Calculated properties

crystal & case & functional & remark & nearest-neighbour distance from the molecule's Cl to surface Hf [Å] & nearest-neighbour distance from the molecule's Mo to surface O [Å] & vertical distance of the precursor's Mo above the undisturbed layer's highest heavy atom [Å] & Bader net charge of the adsorbate [e] \\
\hline
HfO2 (amorphous, bare surface) & MoCl5 adsorbed on a full inhibitor layer of aniline (bound by aniline → C6H6N* + H*; 1.7 per nm²), cell footprint 1.19 nm² & r²SCAN+rVV10 & one patch of a glass that a learned potential made & 2.61 & 1.80 & -0.9 & -0.47 \\